formula & symmetry & case & functional & remark & result \\
\hline
BeGeN2 & Pna21 & Ge on N's site, site 4a at 0.09 0.63 0.39 & r2SCAN with HSE06 band edges & further charges may be stable & transition level above valence band (0/-1) 3.08 eV; transition level below conduction band (0/-1) 1.95 eV \\
Sb$_{2}$Se$_{3}$ (antimony selenide) & C2/m & Se-site Br, Wyckoff 4i, at 0.47 0 0.71 in direct coordinates & DFT-HSE06 & - & transition level above valence band (+1/0) 0.83 eV; transition level below conduction band (+1/0) 0.00 eV \\